DFT results

Formula  System  Method  Remark  Result
substitutional Si at the Al site of the Σ5 (310)[001] symmetric tilt grain boundary in CsCl-type RuAl  1 solute atom per 0.84 nm²  r2SCAN  not checked against measurements  change in ideal work of separation per segregant atom, Rice-Wang thermodynamic model, segregant at its most favourable site on either fracture surface (negative if embrittling) 0.12 eV; areal change in separation energy caused by the solute, for the most favorable site on either fracture surface 0.02 J m-2; segregation energy at the free surface for the solute in its preferred site on either fracture surface, zero at a substitutional site in bulk RuAl (negative = segregates) -0.16 eV
Si at the bcc Mo Σ9 (221)[1-10] symmetric tilt GB  1 solute atom per 0.89 nm²  r2SCAN  only its sign was checked against measurements  change in ideal work of separation per segregant atom, Rice-Wang thermodynamic model, segregant at its most favourable site on either fracture surface (negative if embrittling) -0.01 eV; areal change in separation energy caused by the solute, for the most favorable site on either fracture surface 0.00 J m-2
MnP-type NiSi with P substituted on Ni sites at the (101) twin boundary  1 solute atom per 1.01 nm²  PBEsol  not checked against measurements; the fracture surfaces are metastable  change in ideal work of separation per segregant atom, Rice-Wang thermodynamic model, segregant at its most favourable site on either fracture surface (negative if embrittling) -1.46 eV
P substituting for Co at the Σ5 (310)[001] symmetric tilt grain boundary in fluorite CoSi2  1 solute atom per 0.89 nm²  RPBE  not checked against measurements; the host has moments that may be an artifact; the fracture surfaces are metastable  effect of solute on work of separation, per solute atom, Rice-Wang (positive = cohesion-enhancing, negative = embrittling), without solute rearrangement to other surface sites -1.49 eV
fcc Cu Σ27(115)[1-10] symmetric tilt grain boundary with a solute N atom  1 solute atom per 1.00 nm²  RPBE  only its sign in r2SCAN was checked against measurements  change in ideal work of separation per segregant atom, Rice-Wang thermodynamic model, segregant at its most favourable site on either fracture surface (negative if embrittling) -0.89 eV
substitutional Cl at the Al site of the Σ5 (210)[001] symmetric tilt grain boundary in CsCl-type NiAl  1 solute atom per 0.73 nm²  PBEsol  not checked against measurements; a lower, rearranged form isn't counted  effect of solute on work of separation, per solute atom, Rice-Wang (positive = cohesion-enhancing, negative = embrittling), without solute rearrangement to other surface sites -2.84 eV
substitutional Si on the Rh site at the Σ3 (111)[1-10] symmetric tilt grain boundary of CsCl-type RhAl  1 solute atom per 0.61 nm²  RPBE  not checked against measurements; the fracture surfaces are metastable  change in ideal work of separation per segregant atom, Rice-Wang thermodynamic model, segregant at its most favourable site on either fracture surface (negative if embrittling) -1.13 eV
P impurity at the (21-31) twin boundary of hcp Ru  1 solute atom per 0.93 nm²  RPBE  only its sign in r2SCAN was checked against measurements  change in ideal work of separation per segregant atom, Rice-Wang thermodynamic model, segregant at its most favourable site on either fracture surface (negative if embrittling) -1.14 eV
S substituting for Si at the coincidence interface of Si-terminated CoSi2(111) with Ta-terminated WC-type TaN(0001)  one solute atom per 0.86 nm², matched at 7:12 surface cells, rotated by 10.9°, TaN strained by -2.2% and -2.2%  r2SCAN  this method missed its lab check; an idealized interface, with no sites tried inside the TaN; the conductor would break within itself first  ΔW_sep per solute atom (Rice-Wang), solute on the CoSi2 fracture surface, negative for embrittlement -0.97 eV; segregation-induced change in W_sep per unit area (solute staying on the CoSi2 fracture surface) -0.18 J m-2
Co at the coincidence-lattice interface between Cu(111) and Si-terminated 3C-SiC(111)  solute coverage 1 atom per 0.72 nm², 13:9 coincidence cell, 13.9° rotation, SiC strained -1.4% and -1.4%  PBEsol  the same calculation in r2SCAN missed its lab check; an idealized interface, with no sites tried inside the SiC; the conductor would break within itself first  Rice-Wang change in work of separation per solute atom, solute on the Cu fracture surface (negative if embrittling) 0.51 eV
Sn-for-Al substitution at the (211) twin boundary in θ-CuAl2  1 solute atom per 0.74 nm²  PBEsol  not checked against measurements  change in ideal work of separation per segregant atom, Rice-Wang thermodynamic model, segregant at its most favourable site on either fracture surface (negative if embrittling) -0.75 eV
O at the Rh(111)/Ti(0001) coincidence interface  solute coverage 1 atom per 1.00 nm², 16:13 coincidence cell, 13.9° rotation, Ti strained 1.6% and 1.6%  RPBE  the same calculation in r2SCAN missed its lab check; an idealized interface, with no sites tried inside the Ti; a lower structure may exist; the conductor would break within itself first  Rice-Wang change in work of separation per solute atom, solute on the Ti fracture surface (negative if embrittling) -1.58 eV
S substituting for Cu at the metastable form of the coincidence interface of Al-terminated θ-CuAl2(001) with N-terminated WC-type TaN(0001)  solute coverage 1 atom per 1.08 nm², 3:15 coincidence cell, 15° rotation, TaN strained 0.1% and -3.7%  PBEsol  the same calculation in r2SCAN missed its lab check; an idealized interface, with no sites tried inside the TaN; the clean interface may be only metastable; a lower structure may exist; the fracture surfaces are metastable; a lower, rearranged form isn't counted; the conductor would break within itself first  ΔW_sep per solute atom (Rice-Wang), solute on the CuAl2 fracture surface, negative for embrittlement -0.84 eV
interstitial N at the metastable form of the coincidence interface of Si-terminated NiSi2(111) with N-terminated TiN(111)  one solute atom per 0.88 nm², matched at 7:12 surface cells, rotated by 10.9°, TiN strained by -2.8% and -2.8%  r2SCAN  this method missed its lab check; an idealized interface, with no sites tried inside the TiN; the clean interface may be only metastable; the conductor would break within itself first; the fracture surfaces are metastable  ΔW_sep per solute atom (Rice-Wang), solute on the TiN fracture surface, negative for embrittlement 0.59 eV; segregation-induced change in W_sep per unit area (solute staying on the TiN fracture surface) 0.11 J m-2
interstitial F at the metastable form of the coincidence interface of Al3Sc(111) with N-terminated wurtzite AlN(000-1)  solute coverage 1 atom per 1.16 nm², 4:13 coincidence cell, 13.9° rotation, AlN strained 3.2% and 3.2%  RPBE  the same calculation in r2SCAN missed its lab check; an idealized interface, with no sites tried inside the AlN; the clean interface may be only metastable; the conductor would break within itself first; the fracture surfaces are metastable; includes a transfer of charge that parted faces wouldn't have  ΔW_sep per solute atom (Rice-Wang), solute on the AlN fracture surface, negative for embrittlement 1.67 eV
N segregated at the Σ7 (321)[-111] symmetric tilt grain boundary in fcc Ir  1 solute atom per 0.83 nm²  RPBE  only its sign in r2SCAN was checked against measurements  effect of solute on work of separation, per solute atom, Rice-Wang (positive = cohesion-enhancing, negative = embrittling), without solute rearrangement to other surface sites -2.21 eV